Calculated properties

* HgGeI2 (space group R3m): r2SCAN+rVV10 electron mass (in the ab plane) 0.25 m_e, electron mass (along c) 0.72 m_e
* LiBe2AlS4 (space group I-42m): r²SCAN electron mass (in the ab plane) 0.37 m_e, electron mass (along c) 0.63 m_e
* Cs2U3S8 (space group C2/m): r2SCAN+rVV10 electron mass (along b) 0.38 m_e
* AgAu2F12 (space group P-1): r2SCAN+rVV10 electron mass (along b) 25 m_e
* C12H11NO3S2 (space group P-1): r2SCAN+rVV10 electron mass (at 5° from b) 0.72 m_e, electron mass (at 15° from a) 3.2 m_e, electron mass (at 7° from the normal to the ab plane) 20 m_e
* CuGaP2Cl4 (space group Ccce): r2SCAN+rVV10 electron mass (along c) 4.7 m_e, electron mass (along b) 8.5 m_e, electron mass (along a) 19 m_e
* Sr7SiN6 (space group Pbcn): r²SCAN electron mass (along c) 0.35 m_e, electron mass (along b) 0.37 m_e, electron mass (along a) 0.42 m_e
* Li3Mg2MoO6 (space group C2/m): r2SCAN+U electron mass (along a) 1.9 m_e, electron mass (normal to the ab plane) 23 m_e, electron mass (along b) 38 m_e
* Sr2P4O12·6H2O (space group P-1): r²SCAN electron mass (at 24° from the normal to the ac plane) 0.51 m_e, electron mass (at 12° from [01−1]) 0.52 m_e, electron mass (at 15° from a) 0.53 m_e
* Cs4Ho3ErSe8 (space group R-3m): r2SCAN+rVV10 electron mass (in the ab plane) 0.42 m_e, electron mass (along c) 0.55 m_e
* YCuMgTe3 (space group P21/m): r2SCAN+rVV10 electron mass (at 2° from a) 0.23 m_e, electron mass (along b) 0.25 m_e, electron mass (at 2° from the normal to the ab plane) 2.2 m_e
* Mn3Rh2Se8 (space group C2/m): r²SCAN electron mass (along b) 0.54 m_e, electron mass (along c) 0.56 m_e, electron mass (normal to the bc plane) 1.4 m_e
* BaZnIrO5 (space group C2/c): r²SCAN electron mass (along c) 0.68 m_e, electron mass (normal to the bc plane) 4.9 m_e, electron mass (along b) 7.6 m_e
* Ba2(CN2)BrCl (space group Cm): r2SCAN+rVV10 electron mass (along b) 0.49 m_e, electron mass (at 17° from [101]) 0.57 m_e, electron mass (along [10−1]) 0.69 m_e
* Th2PON (space group P3m1): r²SCAN electron mass (in the ab plane) 1.1 m_e, electron mass (along c) 1.2 m_e
* Na4EuGe2Te6 (space group C2): r2SCAN+rVV10 electron mass (normal to the bc plane) 0.53 m_e, electron mass (along b) 0.54 m_e, electron mass (along c) 0.97 m_e